1. elementary step PFO* + * → PO* + F* on Rh(111): optB88-vdW//rev-vdW-DF2 (remark: not checked against measurements) reaction energy at infinite separation of the adsorbed species 0.37 eV
2. OH-terminated anatase TiO<sub>2</sub>(001) with 4.7 terminal OH groups per nm², reaction O-H* + O-TiCl3* → (O)2TiCl2* + HCl (later ligand exchange; following O-H* + TiCl4 → O-TiCl3* + HCl; the grafted Ti is bonded to one O and one OH of the surface), A = 1.28 nm² per surface cell: HSE06-D3(BJ)//r²SCAN+rVV10 (remark: not checked against measurements) energy change of reaction, final state = separated products 0.33 eV, reaction energy to the adsorbed products, before desorption 0.05 eV, desorption energy of the gas-phase product 0.28 eV
3. elementary step CH<sub>3</sub>CH<sub>2</sub>CH<sub>3</sub>* + * → CH<sub>3</sub>CH<sub>2</sub>CH<sub>2</sub>* + H* on Cu(111): rev-vdW-DF2 (remark: this method missed its lab check) activation energy from the adsorbed reactant 1.49 eV, apparent activation energy relative to the gas-phase reactant 1.19 eV
4. Ar + La system (two neutral atoms in free space), spin treatment: unrestricted, state: lowest found: scalar-relativistic Hartree-Fock (remark: unlike r2SCAN's) excess of α over β electrons at an interatomic distance of 0.3 Å 3, excess of α over β electrons at an interatomic distance of 0.35 Å 3, excess of α over β electrons at an interatomic distance of 0.9 Å 3, excess of α over β electrons at an interatomic distance of 1 Å 5, excess of α over β electrons at an interatomic distance of 2.4 Å 3, excess of α over β electrons at an interatomic distance of 2.6 Å 3